First-principles data

r²SCAN run on amorphous Ga-Zn mixed oxide with a molar Ga-to-Zn ratio of 1:5, Zn atom (bonded to 4 O; 2.53 Å from the defect) at interstitial H (charge -1; as a hydroxyl; nearest metals Zn at 2.5 Å, Zn at 2.5 Å, Zn at 3.3 Å, Zn at 3.4 Å and Zn at 3.6 Å) (remark: such values missed their lab check; a learned potential made the glass; it may ionize in a larger cell; metals trap two of the electrons, and in HSE06 such forms are almost never as stable as charge +1) finished: electric quadrupole interaction constant C_Q(⁶⁷Zn) = -6.9 MHz, asymmetry ηQ of the quadrupole coupling tensor = 0.69
HSE06 on r2SCAN geometries run on amorphous In-Zn oxide (In:Zn = 1:1), Zn atom (bonded to 4 O; 3.90 Å from the defect) at an O vacancy holding two H (charge 0; as two H on metals; the missing O was bonded to 3 In; nearest metals In at 1.9 Å, In at 2.3 Å, In at 2.4 Å, Zn at 3.2 Å and Zn at 3.3 Å) (remark: such values missed their lab check; a learned potential made the glass; includes a lasting rearrangement of the glass) finished: electric quadrupole interaction constant C_Q(⁶⁷Zn) = 35.5 MHz
HSE06 on r2SCAN geometries run on amorphous In-Ga-Zn oxide (In:Ga:Zn = 1:3:2), Zn atom (bonded to 4 O; 3.89 Å from the defect) at an O vacancy with one H 2.1 Å away (charge -1; as H on metal; the missing O was bonded to 1 In, 1 Ga and 1 Zn; the metals nearest to the vacant site are Zn at 1.5 Å, Ga at 1.6 Å, In at 2.4 Å, Ga at 3.1 Å and Zn at 3.3 Å) (remark: such values missed their lab check; a learned potential made the glass; the structure isn't a minimum in HSE06; metals trap two of the electrons, and in HSE06 such forms are almost never as stable as charge +1) finished: electric quadrupole interaction constant C_Q(⁶⁷Zn) = 20.4 MHz
LAK on r2SCAN geometries run on amorphous In-Ga-Zn oxide (In:Ga:Zn = 2:1:3), Zn atom (bonded to 4 O; 2.55 Å from the defect) at interstitial H (charge +1; as a hydroxyl; nearest metals Zn at 2.4 Å, Zn at 2.5 Å, Zn at 2.6 Å, Ga at 2.9 Å and Zn at 3.2 Å) (remark: such values missed their lab check; a learned potential made the glass; includes a lasting rearrangement of the glass) finished: electric quadrupole interaction constant C_Q(⁶⁷Zn) = 11.5 MHz
LAK on r2SCAN geometries run on amorphous Ga-Zn mixed oxide with a molar Ga-to-Zn ratio of 1:1, Zn atom (bonded to 3 O and 1 H; to 4 O without the defect; 1.88 Å from the defect) at an O vacancy holding one H (charge -1; as H on metal; the missing O was bonded to 1 Ga and 2 Zn; nearest metals Ga at 1.7 Å, Zn at 2.0 Å, Zn at 2.3 Å, Zn at 2.8 Å and Ga at 3.6 Å) (remark: such values missed their lab check; a learned potential made the glass; it may ionize in a larger cell; metals trap two of the electrons) finished: electric quadrupole interaction constant C_Q(⁶⁷Zn) = -25.1 MHz
HSE06 on r2SCAN geometries run on amorphous InGaZnO_x (In/Ga/Zn molar ratio 1/3/6), Zn atom (bonded to 4 O; 3.76 Å from the defect) at an O vacancy holding two H (charge 0; as two H on metals; the missing O was bonded to 1 Ga and 3 Zn; nearest metals Ga at 1.6 Å, Zn at 2.1 Å, Zn at 2.2 Å, Zn at 2.7 Å and Zn at 3.4 Å) (remark: such values missed their lab check; a learned potential made the glass) finished: electric quadrupole interaction constant C_Q(⁶⁷Zn) = 14.8 MHz
LAK on r2SCAN geometries run on amorphous InGaZnO_x (In/Ga/Zn molar ratio 5/1/6), Zn atom (bonded to 5 O at 1.92 to 2.40 Å), defect-free quenched configuration #7 (remark: such values missed their lab check; a learned potential made the glass; the sign means little, as η is near 1) finished: electric quadrupole interaction constant C_Q(⁶⁷Zn) = 11.6 MHz
r²SCAN run on amorphous In-Zn oxide (In:Zn = 1:3), Zn atom (bonded to 4 O; 3.83 Å from the defect) at an O vacancy (charge +2; the missing O was bonded to 2 In and 1 Zn; nearest metals In at 2.4 Å, In at 2.4 Å, Zn at 2.7 Å, Zn at 3.0 Å and Zn at 3.4 Å) (remark: such values missed their lab check; a learned potential made the glass) finished: electric quadrupole interaction constant C_Q(⁶⁷Zn) = -31.9 MHz, asymmetry ηQ of the quadrupole coupling tensor = 0.47